{"formula": "α-cristobalite SiO2(101) with 4.9 single silanols per nm²", "case": "Mg atom (bonded to 10 C, and to O of the surface) of intact adsorbed Mg(EtCp)2, coverage 0.61 per nm²", "xc": "r2SCAN ΔSCF on r2SCAN+rVV10 geometries", "remark": "its lab check passed, but had no case like this; its calibration, in a metal, may not carry over", "core-level Mg 2p3/2 binding energy (from the vacuum level of the adsorbate-free surface, calibrated to one measured line) [eV]": 56.07}
{"formula": "atomic H on Si-precovered Mo(321) (16.2 Si/nm²)", "case": "1.11 nm² surface supercell", "xc": "rev-vdW-DF2", "net Bader charge on the adsorbate [e]": -0.61, "work function change on adsorption [eV]": -0.09, "highest harmonic wavenumber of the adsorbate [cm-1]": 2041}
{"formula": "Ru(0001) with one hcp-bound O atom per four top-layer Ru atoms (2×2 periodicity)", "case": "surface Ru atom (bonded to O and 9 Ru, and to C of the adsorbate; 1.0 Å below the adsorbate-free surface's top heavy atom) beside the adsorbed product of the step Ru(EtCp)2 → Ru(EtCp)* + EtCp*, surface coverage 0.99 nm⁻²", "xc": "r2SCAN on r2SCAN+rVV10 geometries", "remark": "the product may have lower forms", "Bader charge of Ru (ground state) [e]": 0.27, "Bader charge of Ru (with the core hole, counting its charge) [e]": -0.05}
{"formula": "a parallel bilayer of PtSe2 on SnS2 in AbC BcA stacking", "case": "sites lettered from the bottom, anions in capitals, strained to a common lattice", "xc": "optB86b-vdW", "remark": "not checked against measurements; sensitive to the choice of valence shells", "energy relative to AbC AbC stacking [meV per unit cell]": 0.75, "interlayer spacing between the facing atomic planes [Å]": 2.923}
{"formula": "the reaction Ti(NH)I* → Ti(HI)N* on N/Ti-terminated TiN(100)", "xc": "harmonic transition-state theory on RPBE//rev-vdW-DF2", "log10 of the forward rate constant in s⁻¹ (200 °C)": -15.6, "log10 of the forward rate constant in s⁻¹ (300 °C)": -10.5, "log10 of the forward rate constant in s⁻¹ (400 °C)": -6.9, "log10 of the backward rate constant in s⁻¹ (300 °C)": 11.4}
{"formula": "an adlayer of CH3O on Ni-terminated δ-Ni2Si(100) (axes b < a < c)", "case": "1.05 nm² cell", "xc": "rev-vdW-DF2", "remark": "not checked against measurements; the surface itself rearranges", "mean formation energy per adsorbate (8.6 per nm², against CH4(g), H2O(g) and H2(g)) [eV]": 0.69, "mean formation energy per adsorbate (9.6 per nm², against CH4(g), H2O(g) and H2(g)) [eV]": 0.78}
{"formula": "neutral Mn atom interacting with a neutral Au atom in vacuum", "case": "in the lowest electronic state located", "xc": "scalar-relativistic r2SCAN", "energy of the next electron configuration found above the lowest (0.4 Å apart) [eV]": 0.36, "energy of the next electron configuration found above the lowest (0.45 Å apart) [eV]": 0.13, "energy of the next electron configuration found above the lowest (0.5 Å apart) [eV]": 0.03, "energy of the next electron configuration found above the lowest (0.6 Å apart) [eV]": 0.76, "energy of the next electron configuration found above the lowest (1 Å apart) [eV]": 0.76, "energy of the next electron configuration found above the lowest (1.1 Å apart) [eV]": 0.33}
{"formula": "m-hafnia", "case": "Ag atom occupying a Hf lattice site, spin magnetic moments of 1 and 0 μB in charge states 0 and -1, respectively", "xc": "HSE06 hybrid DFT", "remark": "one charge is never the lowest (negative U); from an extrapolated curve; such values missed their lab check", "relaxation energy (charge 0, from the geometry of charge -1) [eV]": 1.23, "Huang Rhys factor (charge 0, from the geometry of charge -1)": 38}
{"formula": "gas-phase reaction Sn(OMe)4 → Sn(OMe)3 + OMe", "xc": "r2SCAN-D4//PBE0-D3(BJ)", "remark": "not checked against measurements", "bond dissociation enthalpy at 298 K [kJ/mol]": 265.0}
{"formula": "gaseous In(SH)3", "xc": "PBE0-D3(BJ)", "In-S distance (centre to ligand) [Å]": 2.378, "intrinsic atomic orbital charge on the central In [e]": 0.73, "Bader charge on the central In [e]": 1.28}
{"formula": "Si-Si dimer bond cleavage by aqueous OH⁻ at SiF-Si in the H-terminated nine-atom Si(100) cage cluster model of silicon", "case": "associative pathway, 3 additional explicit waters, etchant concentration 1 mol/L", "xc": "ωB97M-V/SMD//B3LYP-D4", "remark": "this method missed its lab check", "Gibbs energy of the reactant complex relative to the separated reactants (25 °C) [kJ/mol]": 32.3, "Gibbs energy of the first transition state relative to the separated reactants (Si-O forms and H transfer, 25 °C) [kJ/mol]": 37.4, "Gibbs energy of the first intermediate relative to the separated reactants (adduct, 25 °C) [kJ/mol]": -31.3, "Gibbs energy of the second transition state relative to the separated reactants (Si-Si breaks, 25 °C) [kJ/mol]": -22.6, "Gibbs energy of the second intermediate relative to the separated reactants (with the bond broken and a new group on the center, 25 °C) [kJ/mol]": -33.3, "Gibbs energy of the third transition state relative to the separated reactants (H transfer, 25 °C) [kJ/mol]": -20.0}
{"formula": "low-density amorphous structure of InGaZnO4 at 4.75 grams per cubic centimetre", "case": "O atom (bonded to 1 In and 3 Zn at 1.98 to 2.14 Å), pristine, quenched model 8", "xc": "HSE06 on r2SCAN geometries", "remark": "such values missed their lab check; a learned potential made the glass", "quadrupole coupling C_Q of ¹⁷O [MHz]": 3.37}
{"formula": "polar orthorhombic (Pca21) HfO2 with Al on 6.25% of the cation sites, Si on 3.12% of the cation sites and compensating vacancies on 1.56% of the O sites", "case": "stress-free, one quasi-random Hf29Al2SiO63 cell, uniform polarization reversal with oxygen crossing the cation planes, through Pbcm", "xc": "HSE06 on r2SCAN+rVV10 geometries", "remark": "not checked against measurements", "switching barrier [meV per formula unit]": 216.9}
{"formula": "silicon", "sg": "Fd-3m, no. 227", "case": "isotropic in-plane tensile strain, (100) orientation, out-of-plane lattice spacing optimized", "xc": "RPBE", "mean in-plane true stress (at 12% biaxial strain) [GPa]": 13.1, "mean in-plane true stress (at 14% biaxial strain) [GPa]": 14.1, "mean in-plane true stress (at 16% biaxial strain) [GPa]": 14.5, "mean in-plane true stress (at 18% biaxial strain) [GPa]": 14.5}
{"formula": "freestanding (-111)-oriented monoclinic Hf0.5Zr0.5O2 (P21/c) thin film with a thickness of 5 cation layers", "case": "interleaved Hf and Zr planes, top and bottom surfaces each with 6 H2O adsorbed per 44 Å² cell", "xc": "r2SCAN+rVV10", "remark": "not checked against measurements; some molecules are loosely bound and turn easily; sensitive to the arrangement of H", "change from the bulk in the spacing between cation layers 1 and 2 (counted from the face with the higher vacuum level) [%]": 0.0, "change from the bulk in the spacing between cation layers 2 and 3 (counted from the face with the higher vacuum level) [%]": 0.3, "change from the bulk in the spacing between cation layers 3 and 4 (counted from the face with the higher vacuum level) [%]": 0.2, "change from the bulk in the spacing between cation layers 4 and 5 (counted from the face with the higher vacuum level) [%]": 0.0}
{"formula": "the reaction MoOCl3* → MoCl3* + O* on Si-terminated Mo3Si(110)", "xc": "harmonic transition-state theory on r2SCAN+rVV10//rev-vdW-DF2", "remark": "the same calculation in rev-vdW-DF2 missed its lab check on barriers; the barrier may be too low, as DFT didn't follow the whole path", "log10 of the forward rate constant in s⁻¹ (200 °C)": 5.9, "log10 of the forward rate constant in s⁻¹ (300 °C)": 7.2, "log10 of the forward rate constant in s⁻¹ (400 °C)": 8.1, "log10 of the backward rate constant in s⁻¹ (300 °C, per site at unit coverages)": 5.8, "log10 of the reaction probability per collision from the gas (300 °C)": 0.0}